| crystal | case | functional | remark | result |
|---|---|---|---|---|
| hydroxylated α-cristobalite SiO2(101) with 4.9 single silanols per nm² | reaction O-V(C5H5)* + H2O → O-V(OH)* + CpH (co-reactant's ligand exchange; following O-H* + VCp2 → O-V(C5H5)* + CpH; the grafted V is bonded to one O and one OH of the surface), surface cell area 1.63 nm² | transition-state theory on r2SCAN+rVV10 | this method missed its lab check on barriers; a lower path may exist; the products lie above the transition state | log10(rate/s⁻¹) per free site from the gas at 1 Torr, 200 °C 0.0; log10(rate/s⁻¹) per free site from the gas at 1 Torr, 300 °C 0.3; log10(rate/s⁻¹) per free site from the gas at 1 Torr, 400 °C 0.4; lg(k/s⁻¹), adsorbed state → TS, at 100 °C -1.5; lg(k/s⁻¹), adsorbed state → TS, at 200 °C 1.3; lg(k/s⁻¹), adsorbed state → TS, at 300 °C 3.2 |
| a-InGaZnO (In:Ga:Zn = 2:1:3) | Zn atom (bonded to 4 O; 3.48 Å from the defect) at an O vacancy (charge 0; the missing O was bonded to 3 In and 1 Zn; nearest metals Zn at 1.9 Å, In at 1.9 Å, In at 2.1 Å, In at 2.3 Å and Ga at 3.3 Å) | r2SCAN meta-GGA | not checked against measurements; a learned potential made the glass; with the core hole its sign may differ | initial-state Zn 1s core-level shift (CLS) from the mean Zn binding energy in the defect-free film -0.13 eV; initial-state contribution to the Zn 1s binding energy shift, referenced to the same atom with no defect present 0.02 eV |
| hydroxylated MgO(111), with 13.1 bridging OH per nm² | surface O atom (bonded to H and 3 Mg, and to Zn of the adsorbate; donating an H bond to O; 0.2 Å above the adsorbate-free surface's top heavy atom) beside intact adsorbed ZnEt2, coverage 1.09 per nm² | r2SCAN+rVV10 | - | internuclear distance of the oxygen-hydrogen bond 0.97 Å; length of the shortest oxygen–magnesium bond 2.13 Å; distance from O to its farthest bonded Mg neighbor 2.18 Å; interatomic distance of the O-Zn bond (substrate to adsorbate) 2.13 Å; H···O hydrogen-bond length (as donor) 2.12 Å |
| the gas-phase oxygen transfer Rh(CH2CHCH2)(CO)2 + N2O → RhO(CH2CHCH2)(CO)2 + N2 | - | ωB97M-V//ωB97X-D3(BJ) | this method missed its lab check on transition metals' reaction enthalpies; a species has a lower, rearranged form | enthalpy change from reactants to products at 298 K 23.5 kJ/mol; Gibbs free energy of reaction at 100 °C and 1 bar 22.0 kJ/mol; Gibbs free energy of reaction at 200 °C and 1 bar 21.6 kJ/mol; Gibbs free energy of reaction at 300 °C and 1 bar 21.1 kJ/mol; Gibbs free energy of reaction at 400 °C and 1 bar 20.6 kJ/mol |
| GeSe2 in the amorphous state | reaction Se-Se + H2 → Se-H + H-Se of one molecule with one Se-Se bond, at one 2.31 Å bond picked for a low transition state and for a low product, with the attacked Se bonded to 1 Se and 1 Ge, and the leaving Se to 1 Se and 1 Ge at an angle of 100° to the bond | PBE0-D3(BJ) on r2SCAN+rVV10 geometries | a learned potential made the glass; the highest of 2 saddles; a higher saddle may lie on the way | computed E_LUMO − E_HOMO at Γ for the TS cell 2.21 eV |
| HCl-mediated Y–O bond scission in the Y2O3 model cluster Y(OH)2(H2O)-OY(OH)2(H2O) in water | route starting with metal binding of the new group, in 1 M pre-associated etchant with 3 extra explicit solvent waters | r2SCAN-D4/SMD//B3LYP-D4 | this method missed its lab check; includes the metal's uptake of water; the metal may hold too few waters; forms with a further bridge, which can be much lower, were left out | Gibbs free energy change ΔG on going from the separated reactants to the second TS (Y–O scission) at 25 °C -91.6 kJ/mol; Gibbs free energy of the product complex relative to the separated reactants at 25 °C -107.7 kJ/mol |
| zinc monoxide (ZnO) | Tc substituting for Zn, charge +2, spin 1/2, about Cs symmetry, nucleus: Zn with 4 O at 1.91 to 2.19 Å, 3.02 Å from the atom with the most spin | PBEsol on HSE06 geometries | the ground state is unsure | ⁶⁷Zn quadrupolar coupling constant C_Q 39.6 MHz; spin density integrated over the atom's Voronoi cell 0.012 electrons |
| aqueous [WO2F4]³⁻ | distorted octahedral, doublet | ωB97M-V/SMD//B3LYP-D4 with no outer waters | - | min. W-F Wiberg bond order (WBO) 0.35; maximum W–F bond order (Wiberg) 0.46; min. Wiberg BO for W–O(oxo) 1.36; WBI_max(W=O) 1.37 |
| clean (111) surface of Ni | reaction N2H4 → NH2* + NH2* (dissociative adsorption), surface cell area 0.83 nm² | transition-state theory on r2SCAN+rVV10 | this method missed its lab check on barriers | lg(k/s⁻¹), adsorbed state → TS, at 100 °C 6.0; lg(k/s⁻¹), adsorbed state → TS, at 200 °C 7.5; lg(k/s⁻¹), adsorbed state → TS, at 300 °C 8.5; lg(k/s⁻¹), adsorbed state → TS, at 400 °C 9.2 |
| p(2×2)-O on Ir(111) at a quarter monolayer in fcc hollows | band of the skeletal bend at CH bonded to two C and Ru (mixed with the antisymmetric Ru-C stretch of CH bonded to two C and Ru; the 3rd highest in wavenumber of 3 such; 2 modes per cell) at the reacting site after the step Ru(EtCp)2 → C14H17Ru* + H* (Ru(EtCp)2 dissociates at a C-H bond of an ethyl's CH3), 1.0 nm² supercell | r2SCAN+rVV10 | such values missed their lab check in r2SCAN+rVV10; the product may have lower forms | intensity-weighted band center in the harmonic approximation 596 1/cm; harmonic wavenumber with deuterium substituted for hydrogen 526 1/cm |
| polar orthorhombic (Pca21) HfO2 with Y on 6.25% of the cation sites and H on 3.12% of the anion sites | stress-free, one quasi-random Hf30Y2O62H2 cell, uniform polarization reversal through the tetragonal structure | r2SCAN+rVV10 | - | mean distance moved by the anions relative to the cations 0.554 Å; effective charge per anion over the polarisation reversal path -1.88 e |
| argutite (germania) | Ga_Ge-Si_Ge pair, charge +1, spin 1, about Cs symmetry, nucleus: Si with 6 O at 1.73 to 1.85 Å, part of the defect, 4.62 Å from the atom with the most spin | r2SCAN on HSE06 geometries | - | spin density integrated over the atom's Voronoi cell -0.011 electrons |
| otherwise clean Si(001)-(2×1) surface | reaction SiHCl2* → SiCl2* + H* (decomposition of an adsorbed fragment; the group's H moves to a surface Si atom that is three or more bonds from its site, and its Si atom bonds to a surface Si atom that is bonded to its site) at neighbouring atoms of two dimers in one row (Si-SiHCl2 and Si-H), surface cell area 2.36 nm² | transition-state theory on HSE06-D3(BJ)//r2SCAN+rVV10 | r2SCAN+rVV10 missed its lab check on barriers; a lower path may exist; the reference surface isn't in its lowest form; the reference surface relaxed to a lower form | base-10 logarithm of the barrier-crossing rate constant in s⁻¹ at 400 °C 4.1; base-10 logarithm of the barrier-crossing rate constant in s⁻¹ at 600 °C 6.1; base-10 logarithm of the barrier-crossing rate constant in s⁻¹ at 800 °C 7.4; base-10 logarithm of the barrier-crossing rate constant in s⁻¹ at 1000 °C 8.3 |
| β-Si3N4(0001) with 6.0 NH2 and 6.0 NH per nm² | band of the antisymmetric N-H stretch of NH2 bonded to Si (one mode per cell) at the reacting site before the step N-HfCl3* + N2H4 → N-HfCl2(NHNH2)* + HCl (earlier: HfCl4 binds at N-H and loses Cl as HCl), 1.5 nm² cell | rev-vdW-DF2 | not checked against measurements | infrared intensity I_⊥ (per cell, field perpendicular to the surface plane) 1.4 km/mol |
| (0001) face of 4H-SiC fully covered with OH, one on each surface Si atom | ordered monolayer of the aminosilane C10H16F9NSi (O-H* + R-SiMe2(NMe2) → O-SiMe2R* + HNMe2, R = 1H,1H,2H,2H-perfluorohexyl), 2.04 molecules/nm², 1 per cell | rev-vdW-DF2 | this kind of calculation missed its lab check; on the hexagonally stacked one of this polytype's two terraces; such changes were mostly too negative; the uncoated slab has two close forms, which differ in work function | WF shift vs. uncoated substrate (flat-band vacuum-level step) 0.51 eV |
| an extra F atom in amorphous Ta4N | mean over cells, no tunneling | RPBE + harmonic transition-state theory on rescaled r2SCAN geometries and vibrations | not checked against measurements; a most stable site has a host atom moved to another place, and a lower one may have been missed; for H in metallic glasses such barriers are mostly above the measured ones; a learned potential made the glass; may be off by several orders of magnitude | log10 diffusivity (m²/s, 25 °C) -42.0; log10 diffusivity (m²/s, 100 °C) -34.9; log10 diffusivity (m²/s, 400 °C) -22.5 |